[r2SCAN+rVV10] isolated Y atom on unsupported graphene with a carbon divacancy, as adsorbed: Bader charge of Y = 1.79 e, local magnetic moment on the Y atom from Hirshfeld partitioning = 0.10 Bohr magnetons, net magnetic moment (spin) = 1 Bohr magnetons, shortest yttrium–carbon distance = 2.25 angstrom
[DFT-r2SCAN] interstitial Y solute atom in organically modified silicate glass (SiCOH) with two methyl groups to every three Si, charge state 0, averaged over the lowest-energy site in each cell (remark: the glass is a bond-switching model): Bader charge of Y = 2.12 e, net magnetic moment (spin) = 1 Bohr magnetons
[DFT-r2SCAN] cubic yttrium oxide, hydrogen–hydrogen defect pair (H_i–H_i), q = 0: mean Bader charge on 2 Y atoms at 3.8 Å from the defect centre = 2.21 e, QTAIM charge of a single O atom 4.0 Å away from the defect centre = -1.45 e, mean Bader charge on 2 Y atoms at 4.1 Å from the defect centre = 2.19 e, QTAIM charge of a single O atom 4.2 Å away from the defect centre = -1.45 e, QTAIM charge of a single Y atom 4.3 Å away from the defect centre = 2.20 e, QTAIM charge of a single O atom 4.5 Å away from the defect centre = -1.45 e
[DFT-r2SCAN] HZO (space group Pc), yttrium–vacancy defect pair (Y_Zr–V_O), polar orthorhombic phase, Hf and Zr in alternate (001) planes, charge +1, on the O site with 2 Zr at 2.04 to 2.16 Å and 1 Hf at 2.13 Å, atom: Y with 7 O at 2.18 to 2.87 Å, part of the defect: ground-state Bader charge of Y = 2.22 e
[DFT-r2SCAN] ruthenium (space group P63/mmc), yttrium on a ruthenium site at an I1-type (0001) stacking fault: net atomic charge of Y from Bader analysis, site nearest the fault plane = 1.50 e, nearest-neighbour distance of Y at the site closest to the fault plane = 2.772 angstrom, Bader charge of Y far from the fault = 1.47 e, dNN(Y) far from the fault = 2.746 angstrom, ΔV_rel at a site remote from the fault plane = 9.9 Å^3
[DFT-r2SCAN] an extra Y atom in hydrogenated amorphous silicon carbonitride (SiCN:H) with 39% H, charge +2, mean over cells' lowest sites (remark: the glass is a bond-switching model; charge or spin leaves the guest in some cells): Bader charge of Y = 1.91 e, net magnetic moment (spin) = 1 Bohr magnetons
[DFT-r2SCAN] amorphous Al2O3 with one added Y atom, defect charge +3, ensemble average over cells (remark: a learned potential made the glass): Q_Bader(Y) at the initial minimum of the migration path = 2.27 e, total spin magnetic moment at the initial NEB endpoint = 0 Bohr magnetons, Y nearest-neighbor distance before migration = 2.17 angstrom, strain energy of the amorphous host at the initial state of the hop = 4.78 eV
[r2SCAN+rVV10] lone yttrium atom on a free-standing one-layer 1H-WS2 membrane with one missing S atom in the top face, adsorbed from above: Bader charge of Y = 1.58 e, local magnetic moment on the Y atom from Hirshfeld partitioning = 0.24 Bohr magnetons, net magnetic moment (spin) = 1 Bohr magnetons, shortest yttrium–tungsten distance = 2.90 angstrom, shortest yttrium–sulfur distance = 2.92 angstrom
[DFT-r2SCAN] InP (space group F-43m), Y on In's site at the antiphase boundary on (110), after sliding sideways from the ideal structure, charge 0: net atomic charge of Y from Bader analysis, site nearest the fault plane = 1.77 e, nearest-neighbour distance of Y at the site closest to the fault plane = 2.65 angstrom, Bader charge of Y far from the fault = 1.86 e, dNN(Y) far from the fault = 2.686 angstrom, ΔV_rel at a site remote from the fault plane = 10.7 Å^3
[DFT-r2SCAN] rhodium (space group Fm-3m), substitutional Y on the Rh site at the (111) intrinsic stacking fault: net atomic charge of Y from Bader analysis, site nearest the fault plane = 1.58 e, nearest-neighbour distance of Y at the site closest to the fault plane = 2.752 angstrom, Bader charge of Y far from the fault = 1.58 e, dNN(Y) far from the fault = 2.745 angstrom, ΔV_rel at a site remote from the fault plane = 9.4 Å^3
[r2SCAN (VASP)] gallium antimonide (space group F-43m), Y_Ga at the (110) APB, q = 0: net atomic charge of Y from Bader analysis, site nearest the fault plane = 1.6 e, d_min(Y–Ga) at the site closest to the fault plane = 2.783 angstrom, off-center displacement of Y at the site closest to the fault plane = 0.22 angstrom, Bader charge of Y far from the fault = 1.7 e, d_min(Y–Sb) far from the fault = 2.937 angstrom, distance of the Y atom from its ideal site in the bulk-like region far from the fault = 0.05 angstrom